Computed values

crystal & system & method & remark & core-level Hf 4f7/2 binding energy (from the vacuum level of the adsorbate-free surface, calibrated to one measured line) [eV] \\
\hline
amorphous HfO2 with 6.7 OH per nm² & surface Hf atom (bonded to 6 O, and to F of the adsorbate; 3.1 Å below the adsorbate-free surface's top heavy atom) beside intact adsorbed MoF6, coverage 0.84 per nm² & r2SCAN ΔSCF on r2SCAN+rVV10 geometries & its lab check passed, but had no case like this; one small patch, and a learned potential made the glass; partly dissociated, with a bond stretched by over 18%; its calibration, in a metal, may not carry over; a bond of the surface opens; less sure for a transition metal in a compound & 21.24 \\
α-quartz SiO2(0001) with a geminal silanol density of 9.7 nm⁻² & Hf atom (bonded to 4 Cl, and to 2 O of the surface) of intact adsorbed HfCl4, areal coverage of 0.70 per square nanometer & HSE06 ΔSCF on r2SCAN+rVV10 geometries & its lab check passed, but had no case like this; its calibration, in a metal, may not carry over; less sure for a transition metal in a compound & 22.92 \\